Simulation summary

Mn2Co4SnPb in P4/mmm was studied in PET-OMat-S (machine-learned potential), where its mixing energy relative to MnCo2Sn and MnCo2Pb in the Fm-3m structure equals 0.687 meV/atom.